Calculated properties

clean (110) surface of tungsten, reaction Hf(NMe2)4 → C8H23HfN4* + H* (by C-H scission; Hf(NMe2)4 = tetrakis(dimethylamido)hafnium) at a full inhibitor layer of methoxytrimethylsilane (bound by SiMe3(OMe) → SiC4H11O* + ½ H2; 2.7 per nm²), less one molecule per cell,, 1.48 nm² cell / r2SCAN+rVV10 / reacting C-H distance at the transition state 1.37 Å / reacting H-W distance at the transition state 1.89 Å / reacting C-W distance at the transition state 2.50 Å
clean (0001) surface of ruthenium, reaction Ta(NMe2)5 → C10H29N5Ta* + H* (by C-H scission; Ta(NMe2)5 = pentakis(dimethylamido)tantalum) at a full inhibitor layer of acetylacetone (enol) (bound by Hacac → C5H7O2* + ½ H2; 2.5 per nm²), 1.57 nm² cell / r2SCAN+rVV10 / reacting C-H distance at the transition state 1.74 Å / reacting H-Ru distance at the transition state 1.79 Å / reacting C-Ru distance at the transition state 3.45 Å